Calculated properties

With HSE, we obtain for the In_{Hf}–Lu_{Hf} center in monoclinic hafnium oxide in P21/c, #14 (charge -1, spin 1/2, about C1 symmetry, nucleus: O with 2 Hf at 2.01 to 2.03 Å and 1 Lu at 2.25 Å, 2.79 Å from the atom with the most spin) (remark: this charge is never the stable one) a principal ¹⁷O hyperfine value (smallest in size) of 1.17 MHz, a principal ¹⁷O hyperfine value (middle in size) of 1.38 MHz, a principal ¹⁷O hyperfine value (largest in size) of -11.2 MHz and a core-polarization part of the isotropic ¹⁷O hyperfine coupling of 3.33 MHz.

Calculations on vanadium substituting for Hf in tetragonal hafnium silicate (HfSiO4) in I41/amd, #141 (charge -1, spin 1, about Cs symmetry, nucleus: O with 1 Si at 1.62 Å, 1 V at 2.16 Å and 1 Hf at 2.21 Å, 2.16 Å from the atom with the most spin) with HSE yield a principal ¹⁷O hyperfine value (smallest in size) of 0.61 MHz, a principal ¹⁷O hyperfine value (middle in size) of 0.81 MHz, a principal ¹⁷O hyperfine value (largest in size) of 2.30 MHz and a core-polarization part of the isotropic ¹⁷O hyperfine coupling of 0.28 MHz.

With HSE, we obtain for an Os_{Si} center in α-quartz silica in P3221, #154 (charge -1, spin 3/2, about C2 symmetry, nucleus: O with 2 Si at 1.61 Å, 4.44 Å from the atom with the most spin, mean of 2 alike) a principal ¹⁷O hyperfine value (smallest in size) of -0.11 MHz, a principal ¹⁷O hyperfine value (middle in size) of -0.13 MHz, a principal ¹⁷O hyperfine value (largest in size) of -0.57 MHz and a core-polarization part of the isotropic ¹⁷O hyperfine coupling of 0.03 MHz.

Calculations on the Hf_{Al}–V_{Al} center in alpha-alumina in R-3c, #167 (charge +2, spin 2, about C1 symmetry, nucleus: O with 3 Al at 1.90 to 2.05 Å, 2.84 Å from the atom with the most spin) with HSE (remark: the ground state is unsure) yield a principal ¹⁷O hyperfine value (smallest in size) of 16.4 MHz, a principal ¹⁷O hyperfine value (middle in size) of 17.7 MHz, a principal ¹⁷O hyperfine value (largest in size) of -74.8 MHz and a core-polarization part of the isotropic ¹⁷O hyperfine coupling of 26.2 MHz.

With HSE, we obtain for Pb on Zr's site in monoclinic ZrO2 in P21/c (charge -1, spin 1/2, about C1 symmetry, nucleus: O with 2 Zr at 2.03 to 2.06 Å and 1 Pb at 2.30 Å, 2.3 Å from the atom with the most spin) (remark: this charge is never the stable one) a principal ¹⁷O hyperfine value (smallest in size) of -11.6 MHz, a principal ¹⁷O hyperfine value (middle in size) of -11.8 MHz, a principal ¹⁷O hyperfine value (largest in size) of -41.4 MHz and a core-polarization part of the isotropic ¹⁷O hyperfine coupling of 8.07 MHz.

With HSE, we obtain for a Pt_{Ti} center in tetragonal strontium titanate in I4/mcm, #140 (charge -1, spin 1/2, about C1 symmetry, nucleus: O with 1 Ti at 1.81 Å, 1 Pt at 2.17 Å and 3 Sr at 2.53 to 2.91 Å, 2.17 Å from the atom with the most spin) (remark: some of the distortion may be the host's own) a principal ¹⁷O hyperfine value (smallest in size) of -117 MHz, a principal ¹⁷O hyperfine value (middle in size) of -117 MHz, a principal ¹⁷O hyperfine value (largest in size) of -166 MHz and a core-polarization part of the isotropic ¹⁷O hyperfine coupling of 12.6 MHz.

With HSE, we obtain for B on N's site next to O on N's site in h-BN in P63/mmc (at the measured lattice, charge 0, spin 1/2, about C1 symmetry, nucleus: O with 3 B at 1.44 to 1.53 Å, part of the defect, 2.62 Å from the atom with the most spin) a principal ¹⁷O hyperfine value (smallest in size) of 1.44 MHz, a principal ¹⁷O hyperfine value (middle in size) of -2.15 MHz, a principal ¹⁷O hyperfine value (largest in size) of 2.36 MHz and a core-polarization part of the isotropic ¹⁷O hyperfine coupling of 0.90 MHz.

Calculations on Tc on Ga's site in β-Ga2O3 (charge +1, spin 3/2, on the Ga site with 6 O at a mean 2.00 Å, about Cs symmetry, nucleus: O with 2 Ga at 1.86 to 1.99 Å and 1 Tc at 1.97 Å, 1.97 Å from the atom with the most spin, mean of 2 alike) with HSE yield a principal ¹⁷O hyperfine value (smallest in size) of -1.35 MHz, a principal ¹⁷O hyperfine value (middle in size) of 4.56 MHz, a principal ¹⁷O hyperfine value (largest in size) of -8.75 MHz and a core-polarization part of the isotropic ¹⁷O hyperfine coupling of 3.40 MHz.

With HSE, we obtain for a Mn_{Ti} center in anatase (titanium dioxide) (charge -1, spin 2, about D2d symmetry, nucleus: O with 2 Ti at 1.85 to 1.92 Å and 1 Mn at 2.02 Å, 2.02 Å from the atom with the most spin, mean of 4 alike) a principal ¹⁷O hyperfine value (smallest in size) of -9.40 MHz, a principal ¹⁷O hyperfine value (middle in size) of -9.81 MHz, a principal ¹⁷O hyperfine value (largest in size) of -11.6 MHz and a core-polarization part of the isotropic ¹⁷O hyperfine coupling of 0.48 MHz.

With HSE, we obtain for the F_{O}–Y_{Zr} center in zircon (ZrSiO4) (charge +1, spin 1/2, about C1 symmetry, nucleus: O with 1 Si at 1.60 Å, 1 Zr at 2.21 Å and 1 Y at 2.33 Å, 2.53 Å from the atom with the most spin) a principal ¹⁷O hyperfine value (smallest in size) of 5.94 MHz, a principal ¹⁷O hyperfine value (middle in size) of 6.18 MHz, a principal ¹⁷O hyperfine value (largest in size) of -23.4 MHz and a core-polarization part of the isotropic ¹⁷O hyperfine coupling of 8.09 MHz.

Calculations on the Ge_{La}–Si_{La} center in hexagonal lanthanum oxide (charge +1, spin 1/2, about C1 symmetry, nucleus: O with 1 Ge at 1.80 Å and 3 La at 2.51 to 2.72 Å, 1.8 Å from the atom with the most spin, mean of 2 alike) with HSE (remark: this charge is never the stable one) yield a principal ¹⁷O hyperfine value (smallest in size) of -23.3 MHz, a principal ¹⁷O hyperfine value (middle in size) of -23.6 MHz, a principal ¹⁷O hyperfine value (largest in size) of -73.7 MHz and a core-polarization part of the isotropic ¹⁷O hyperfine coupling of 13.2 MHz.

Calculations on Co on Sn's site in rutile SnO2 in P42/mnm (charge +1, spin 1, about C2v symmetry, nucleus: O with 1 Co at 1.81 Å and 2 Sn at 2.13 Å, 1.81 Å from the atom with the most spin) with HSE (remark: the ground state is unsure) yield a principal ¹⁷O hyperfine value (smallest in size) of 3.21 MHz, a principal ¹⁷O hyperfine value (middle in size) of 16.5 MHz, a principal ¹⁷O hyperfine value (largest in size) of -20.1 MHz and a core-polarization part of the isotropic ¹⁷O hyperfine coupling of 2.14 MHz.

With HSE, we obtain for Ga on In's site next to Zn on In's site in bixbyite In2O3 in Ia-3 (charge 0, spin 1/2, on the In site with 6 O at a mean 2.18 Å and the In site with 6 O at a mean 2.19 Å, about C1 symmetry, nucleus: O with 1 Ga at 1.97 Å and 2 In at 2.20 to 2.23 Å, 2.74 Å from the atom with the most spin) (remark: a lower, rearranged state exists) a principal ¹⁷O hyperfine value (smallest in size) of 1.23 MHz, a principal ¹⁷O hyperfine value (middle in size) of 1.28 MHz, a principal ¹⁷O hyperfine value (largest in size) of -26.6 MHz and a core-polarization part of the isotropic ¹⁷O hyperfine coupling of 7.83 MHz.

With HSE, we obtain for the Al_{Zr}–Ga_{Hf} center in ordered Hf0.5Zr0.5O2 in Pc, #7 (polar orthorhombic phase, Hf and Zr in alternate (001) planes, charge -1, spin 1/2, about C1 symmetry, nucleus: O with 1 Al at 1.98 Å, 1 Zr at 2.02 Å and 1 Hf at 2.10 Å, 2.52 Å from the atom with the most spin) (remark: this charge is never the stable one) a principal ¹⁷O hyperfine value (smallest in size) of -2.42 MHz, a principal ¹⁷O hyperfine value (middle in size) of -2.57 MHz, a principal ¹⁷O hyperfine value (largest in size) of -30.8 MHz and a core-polarization part of the isotropic ¹⁷O hyperfine coupling of 7.63 MHz.

Calculations on a Co_{Y} center in cubic yttrium oxide in Ia-3, #206 (charge +2, spin 3, on the Y site with 6 O at a mean 2.28 Å, about C1 symmetry, nucleus: O with 4 Y at 2.20 to 2.37 Å, 5.39 Å from the atom with the most spin) with HSE (remark: a lower, rearranged state exists) yield a principal ¹⁷O hyperfine value (smallest in size) of -0.17 MHz, a principal ¹⁷O hyperfine value (middle in size) of -0.33 MHz, a principal ¹⁷O hyperfine value (largest in size) of -5.43 MHz and a core-polarization part of the isotropic ¹⁷O hyperfine coupling of 1.49 MHz.

With HSE, we obtain for the As_{Ge}–V_{O} center in rutile germanium dioxide (charge 0, spin 1/2, about Cs symmetry, nucleus: O with 1 As at 1.90 Å and 2 Ge at 1.90 to 1.95 Å, 4.38 Å from the atom with the most spin) (remark: this charge is never the stable one) a principal ¹⁷O hyperfine value (smallest in size) of -14.1 MHz, a principal ¹⁷O hyperfine value (middle in size) of -14.4 MHz, a principal ¹⁷O hyperfine value (largest in size) of -23.4 MHz and a core-polarization part of the isotropic ¹⁷O hyperfine coupling of 2.14 MHz.